Q: What does r²SCAN on r²SCAN+rVV10 geometries give for an F atom (in F5W; bonded to W; one of 5 alike) of reacted WF6 (split into F5W (on N) and F (on Si)) on a-Si<sub>3</sub>N<sub>4</sub> with 4.3 F/nm² and 4.3 NH/nm² (coverage 0.86 × 10¹⁴ cm⁻²) (remark: one small patch, and a learned potential made the glass; the surface is metastable, as it has a lower form; other products may be lower)?
A: The atoms-in-molecules (AIM) charge on F in the ground state is -0.57 e and the max–min spread in initial-state F 1s chemical shifts among like atoms is 0.92 eV.

Task: estimate the RPBE result for diffusion of the Ir vacancy in bulk IrAl (remark: the same calculation in r2SCAN missed its lab check).
Answer: migration energy 4.24 eV

Task: estimate the DFT (PBEsol) result for the band of the umbrella of CH3 bonded to C (one mode per cell) at the reacting site before the step O-H* + O-ZnEt* → (O)2Zn* + C2H6 (earlier: ZnEt2 binds at O-H and loses Et as C2H6) on amorphous InGaZnO<sub>4</sub> surface carrying 6.9 × 10¹⁴ OH/cm² (cell area 1.2 nm²) (remark: such values missed their lab check in r2SCAN+rVV10; one small patch, and a learned potential made the glass).
Answer: ν̃_harm 1337 cm-1

Task: estimate the r²SCAN ΔSCF on r²SCAN+rVV10 geometries result for a C atom (bonded to 3 H and Si; one of 2 alike) of intact adsorbed SiMe2(NMe2)2 on amorphous HfO<sub>2</sub> surface at a coverage of 6.7 F atoms per nm² (coverage 0.84 × 10¹⁴ cm⁻²) (remark: its lab check passed, but had no case like this; one small patch, and a learned potential made the glass; the surface is metastable, as it has a lower form).
Answer: C 1s binding energy (referenced to the vacuum level of the adsorbate-free surface, calibrated to one measured line) 290.51 eV

Task: estimate the HSE06 (partly with r²SCAN force constants) + T-matrix and Boltzmann transport result for Te-site O (O<sub>Te</sub>) in zincblende zinc telluride (neutral, O relaxed off-center, defect concentration 1 × 10²⁰ cm⁻³) (remark: the same calculation in r2SCAN missed its lab check).
Answer: suppression of the phonon thermal conductivity at 300 K 55 % and added lattice thermal resistivity Δ(1/κ<sub>L</sub>) at 300 K 67 m K/kW

Q: What does HSE06 hybrid DFT give for a defect pair of N in an interstitial position and a substitutional As atom (N<sub>i</sub>–As<sub>Si</sub>) in diamond cubic elemental silicon (space group Fd-3m) (total magnetic moment 0 μB for q = +2 and 1 μB for q = +1) (remark: one charge is never the lowest (negative U); the pair isn't bound at some charges; other motions may carry the capture; such barriers missed their lab check, and real ones can be far lower)?
A: The Marcus activation energy for electron capture by the defect in charge state +2 is 1.25 eV.

Q: What does PBE0-D3(BJ) on r²SCAN+rVV10 geometries give for the reaction Si-O + HF → Si-F + H-O of one molecule with one Si-O bond in CaMgSi<sub>2</sub>O<sub>6</sub> with an amorphous structure (for one 1.62 Å Si–O bond chosen for a low-energy transition state, attacked Si bonded to 4 O, leaving O bonded to 1 Si and 2 Mg at 110° and 120° to that bond) (remark: a learned potential made the glass; the highest of 2 saddles; the attacked bond doesn't fully break)?
A: The computed supercell bandgap at the Γ point in the transition state is 6.57 eV.

Q: What does LAK on r²SCAN geometries give for a Zn atom (bonded to 4 O at 1.93 to 2.04 Å) in amorphous In-Ga-Zn oxide (In:Ga:Zn = 2:1:3) (defect-free, quenched sample 6) (remark: such values missed their lab check; a learned potential made the glass; the sign means little, as η is near 1)?
A: The C_Q(⁶⁷Zn) is 25.8 MHz.

Task: estimate the harmonic transition-state theory on RPBE//rev-vdW-DF2 result for the splitting of surface-bound CH<sub>3</sub>OH into surface-bound CH<sub>3</sub>O and one H adatom on Mo(321) with C6H5C2H5 preadsorbed at an areal density of 1.2 nm⁻² (1.67 nm² cell, PhEt: ethylbenzene) (remark: any barrier to entering the layer is left out).
Answer: log10(reaction probability per collision from the gas) at 300 °C, site blocking by the layer ignored -3.0

Q: What does r2SCAN meta-GGA give for a Ga atom (bonded to 4 O; 3.91 Å from the defect) at interstitial H (charge +1; as a hydroxyl; nearest metals Ga at 2.2 Å, Ga at 2.5 Å, In at 2.6 Å, Ga at 2.8 Å and Ga at 3.0 Å) in a-In-Ga-O (cation ratio In:Ga = 1:5) (remark: not checked against measurements; a learned potential made the glass; without the cell's charged background, about 0.2 eV higher per unit of positive charge; with the core hole its sign may differ)?
A: The initial-state contribution to the Ga 1s binding energy shift from the average over Ga atoms in the defect-free film is -0.09 eV and the initial-state gallium 1s core-electron binding energy minus that of the same atom without the defect is 0.00 eV.

Task: estimate the r2SCAN meta-GGA result for brittle cleavage along a (111) sheet of In solutes occupying Rh lattice sites in metallic rhodium (space group Fm-3m) (In areal density 4.0 nm⁻², i.e. 1 per 4 in-plane primitive cells, uncharged cell, interlayer spacing 2.19 Å at the cut) (remark: r2SCAN probably overstates the clean faces' magnetism).
Answer: decohesion energy without relaxation at a separation of 0.25 Å beyond the equilibrium interplanar spacing 0.394 J/m², decohesion energy without relaxation at a separation of 0.45 Å beyond the equilibrium interplanar spacing 0.977 J/m², decohesion energy without relaxation at a separation of 0.65 Å beyond the equilibrium interplanar spacing 1.578 J/m², decohesion energy without relaxation at a separation of 0.9 Å beyond the equilibrium interplanar spacing 2.234 J/m², decohesion energy without relaxation at a separation of 1.4 Å beyond the equilibrium interplanar spacing 3.139 J/m² and decohesion energy without relaxation at a separation of 2.2 Å beyond the equilibrium interplanar spacing 3.781 J/m²

Task: estimate the harmonic transition-state theory on RPBE//rev-vdW-DF2 result for the reaction NiCp(NO)* → Ni(cyclo[CCHCHCHCH])(NO)* + H* on Si-terminated NiSi2(111) precovered with 5.2 I per nm² (surface cell area 1.15 nm²) (remark: may be too fast, as any rise to the separated fragments isn't counted).
Answer: log10(reaction probability per collision from the gas) at 300 °C, site blocking by the layer ignored -25.6

Q: What does r2SCAN meta-GGA give for O diffusion along the coincidence interface of Cu(111) with Si-terminated 3C-SiC(111) (matched at 13:9 surface cells, rotated by 13.9°, SiC strained by -1.4% and -1.4%) (remark: this method missed its lab check; an idealized interface)?
A: The diffusion activation energy along [-101], including any defect formation is 2.01 eV, the diffusion activation energy along [1-21], including any defect formation is 2.01 eV, the activation energy in the easiest direction minus the bulk value is 1.42 eV and the activation energy in the easiest direction minus the bulk value, plus the segregation energy is -1.25 eV.

Task: estimate the harmonic transition-state theory on rev-vdW-DF2 result for the reaction SiH<sub>2</sub>Cl<sub>2</sub>* → SiH<sub>2</sub>Cl* + Cl* on Si-terminated IrSi(011) (axes b < a < c) precovered with 5.1 F per nm² (surface cell area 1.57 nm²) (remark: this method missed its lab check on clean surfaces' barriers; only an estimate, as no saddle converged).
Answer: log10(k<sub>rev</sub>/s⁻¹) at 300 °C, per site at unit coverages 4.2

Q: What does ωB97M-V/C-PCM//B3LYP-D4 give for the aqueous cleavage of the Ge-Ge bond of Ge(OH)-Ge at a corner of a ten-atom cage cut from germanium and capped with H, as on a (111) face (a cluster model of germanium) by OH⁻ (3 further explicit waters, etchant at 1 mol/L, direct path with no adduct) (remark: this method missed its lab check; the change with temperature is unreliable; ωB97M-V's barriers for Ge and SiGe are far above those from measured etch rates)?
A: The common logarithm of the transition-state theory (TST) rate per bond per second in 1 molar etchant at 80 °C is -0.6.

Task: estimate the optB88-vdW//rev-vdW-DF2 result for the reaction SiH3CH3* → CH3* + SiH3* on Si-terminated MnP-type RhSi(011) (axes b < a < c) precovered with 4.4 PF3 per nm² (surface cell area 1.58 nm²) (remark: the same calculation in rev-vdW-DF2 missed its lab check on clean surfaces' barriers; only an estimate, as no saddle converged; it binds differently on the clean surface).
Answer: transition-state energy relative to that on the clean surface, both referenced to the gas phase 0.69 eV

Q: What does r²SCAN+rVV10 give for initially bare Ru(10-10), after adsorbing 2.2 I per nm² (0.92 nm² cell) (remark: r2SCAN+rVV10's magnetism here may be an artefact)?
A: The mean QTAIM (Bader) atomic charge in the starting surface, surface Ru subsequently bonded to 1 added I is -0.04 e, the mean Bader charge of surface Ru bonded to 1 added I, after modification is 0.01 e, the d<sub>bb</sub>(Ru–Ru), mean over intact back bonds, before modification, surface Ru bonded to 1 added I is 2.627 Å and the mean bond distance from surface Ru carrying 1 added I to its back-bonded Ru neighbours, intact bonds, after modification is 2.643 Å.

Q: What does r²SCAN+rVV10 give for initially bare Au(100), after adsorbing 23.8 F per nm² (1.34 nm² cell) (remark: a rebuilt layer, which a real surface needn't reach)?
A: The ⟨Q<sub>Bader</sub>⟩ for added F bound to 2 Au, the highest of which is more than 0.6 Å above it is -0.59 e and the mean bonded F–Au interatomic distance for introduced fluorine (coordinated by 2 Au, at least one exceeding its height by more than 0.6 Å) is 2.148 Å.

Task: estimate the RPBE result for W self-diffusion in bulk W (remark: the same calculation in r2SCAN missed its lab check).
Answer: W vacancy formation energy 3.18 eV and energy required to form a W self-interstitial 10.24 eV

Task: estimate the HSE06-D3(BJ)//r²SCAN+rVV10 with a ωB97M-V cluster correction result for the etch step (*Ge)GeCl3 + H2O(g) → *GeH + GeCl3(OH)(g) (H2O breaking the last Ge-Ge back bond) on Ge(111) with a single hydrogen atom chemisorbed on each first-layer germanium atom (1.25 nm² surface cell) (remark: r2SCAN+rVV10 missed its lab check on barriers).
Answer: barrier height ΔE‡ above the adsorbed pre-reaction complex 2.57 eV, barrier height relative to the separated reactants 2.34 eV, transition-state energy relative to the adsorbed products 1.91 eV and max(E<sub>later</sub> − E<sub>earlier</sub>) over all pairs of states on the reaction pathway, desorption included 2.57 eV

Q: What does PBEsol on r²SCAN+rVV10 geometries give for a slab model of the orthorhombic Pca21 ZrO<sub>2</sub> (001) surface (free-standing, 6 cation layers) (polar axis c, 1×2 cell, with 2 × (OH⁻ added on the positive face and H⁺ added on the negative face), doped with 1 N for O and 1 F for O per 53 Å² cell, dopants in the outermost cation layer at the polarization's positive face) (remark: not checked against measurements; includes a lasting rearrangement of the host)?
A: The N incorporation energy from HF and NH<sub>3</sub> with H<sub>2</sub>O formed is 0.197 eV per N.

Q: What does r²SCAN+rVV10 give for polar orthorhombic (Pca21) ZrO<sub>2</sub> with Y on 12.5% of the cation sites and compensating vacancies on 3.12% of the O sites (biaxially strained (0%) (001) film, one Zr<sub>28</sub>Y<sub>4</sub>O<sub>62</sub> special quasi-random supercell, monodomain state, direction 1 the long axis and direction 3 the polar axis, with P measured from fluorite) (remark: not checked against measurements; a more distorted form of the stress-free polar phase is lower)?
A: The e<sub>33</sub> is -1.02 C m⁻², the e<sub>31</sub> is -0.22 C m⁻², the e<sub>32</sub> is -1.24 C m⁻², the e<sub>15</sub> is 0.03 C m⁻² and the e<sub>24</sub> is 0.78 C m⁻².

Q: What does PBEsol on r²SCAN geometries give for solute Ni atoms in rhodium aluminide (space group Pm-3m) (rich limits from the elemental reference phases or the onset of spontaneous vacancy formation, neglecting secondary compound phases) (remark: the same calculation in r2SCAN missed its lab check)?
A: The activation energy for Al-vacancy-mediated diffusion at equilibrium under Rh-rich conditions, referenced to the most stable site is 3.10 eV and the activation energy for Al-vacancy-mediated diffusion at equilibrium under Al-rich conditions, referenced to the most stable site is 7.27 eV.

Task: estimate the r2SCAN meta-GGA result for an O atom (bonded to 2 In and 2 Zn; to 2 In and 1 Zn without the defect; 3.03 Å from the defect) at an O vacancy (charge +2; the missing O was bonded to 2 In and 2 Zn; nearest metals Zn at 1.9 Å, In at 1.9 Å, Zn at 2.0 Å, In at 2.5 Å and Zn at 3.0 Å) in a-In-Zn-O (cation ratio In:Zn = 1:2) (remark: such values missed their lab check; a learned potential made the glass).
Answer: nuclear quadrupole coupling constant C_Q of ¹⁷O -3.03 MHz and EFG asymmetry parameter η 0.69

Q: What does HSE06 hybrid DFT give for a vacancy on the Zn sublattice (V<sub>Zn</sub>) in zincblende zinc(II) sulfide (space group F-43m) (total magnetic moment 0 μB for q = 0 and 1 μB for q = -1) (remark: one charge is never the lowest (negative U))?
A: The mass-weighted displacement ΔQ between charge states 0 and -1 is 10.08 amu^½ Å and the maximum atomic displacement between charge states 0 and -1 is 0.93 Å.

Q: What does LC-ωPBE-D3(BJ)/SMD//B3LYP-D4 give for the aqueous cleavage of the Si-Si bond of Si(OH)3-Si(OH)3 (a cluster model of silicon) by OH⁻ (3 further explicit waters, etchant at 1 mol/L, associative path) (remark: this method missed its lab check)?
A: The reactant-complex free energy at 25 °C, referenced to the free reactants is -12.0 kJ/mol, the G<sub>rel</sub> of the 1st TS (forming Si–O bond, 25 °C, zero at separated reactants) is 25.4 kJ/mol, the free energy of intermediate 1 (adduct) at 25 °C with respect to the separated reactants is 8.9 kJ/mol, the relative Gibbs energy of TS2 (Si-Si cleavage, 25 °C, separated reactants = 0) is 53.6 kJ/mol, the Gibbs free energy of the second intermediate (bond cleaved, new group on the central atom) relative to the separated reactants at 25 °C is 20.0 kJ/mol and the G(TS3, 2 H transfers) − ΣG(isolated reactants) at 25 °C is 21.5 kJ/mol.

Q: What does RPBE on rescaled rev-vdW-DF2 geometries give for substitutional Pt on one Al site 2.9 Å below the Al-terminated NiAl(100) surface (remark: the same calculation in rev-vdW-DF2 missed its lab check on pure metals; the clean slab may be magnetic)?
A: The substitutional energy of Pt at the Al site (μ_Pt and μ_Al from the pure solids) is 0.03 eV.

Q: What does LDA on r²SCAN+rVV10 geometries give for a free-standing (111) film of 6 cation layers cut from monoclinic (P21/c) HfO2 (bare, doped with 1 Al for Hf and 1 interstitial H per 49 Å² cell, dopants in the outermost cation layer) (remark: not checked against measurements)?
A: The Al dopant formation energy with α-Al2O3 and H<sub>2</sub>O as sources and monoclinic HfO<sub>2</sub> as sink is -0.023 eV per Al and the dopant-induced shift in the vacuum-level step ΔE<sub>vac</sub> (dopant side minus far side) is -0.56 eV.

Q: What does G0W0@ωB97X-D3(BJ)//ωB97X-D3(BJ) give for gaseous W(CO)5(SMe2) (name: pentacarbonyl(dimethyl sulfide)tungsten) (remark: not checked against measurements)?
A: The ionization energy of occupied level 7, counted from the highest, degenerate levels grouped is 13.7 eV, the ionization energy of occupied level 8, counted from the highest, degenerate levels grouped is 14.2 eV, the ionization energy of occupied level 9, counted from the highest, degenerate levels grouped is 14.7 eV, the ionization energy of occupied level 10, counted from the highest, degenerate levels grouped is 14.9 eV, the ionization energy of occupied level 11, counted from the highest, degenerate levels grouped is 14.9 eV and the ionization energy of occupied level 12, counted from the highest, degenerate levels grouped is 15.3 eV.

Task: estimate the rev-vdW-DF2 result for the band of the symmetric Co-Cl stretch of Cl bonded to three Co (mixed with the motion of the slab's own bonds; one mode per cell) at the reacting site after the step MoO2Cl2 → MoO2Cl* + Cl* on bare cobalt (0001) substrate (cell area 0.8 nm²) (remark: such values missed their lab check in r2SCAN+rVV10; the product may have lower forms).
Answer: ν̃_harm 304 cm-1

Q: What does r²SCAN+rVV10 give for a shorted capacitor of polar (Pca21) Hf0.5Zr0.5O2 (001) between O-ended IrO2(100) electrodes (8 cation planes thick, ordered alloy, rutile IrO2 strained to fit the film, abrupt single-domain model, polarization counted from cubic fluorite, with 1/2 N added for each outermost cation at its top interface, polarized toward the top interface) (remark: not checked against measurements)?
A: The out-of-plane zero-field polarization of the structure at the film center, relative to cubic fluorite is 46.8 μC cm⁻², the electric displacement field at the center of the film is 44.7 μC cm⁻², the ε<sub>zz</sub> at the film center (relative to bulk at the same in-plane lattice) is 0.0 % and the avg. out-of-plane polar cation–anion offset (bulk) is 0.29 Å.

Task: estimate the r²SCAN on a learned potential's geometries result for an extra O atom in amorphous Pd80Si20 (mean over cells) (remark: a learned potential made the glass).
Answer: ⟨l⟩ along the easiest endless path 1.3 Å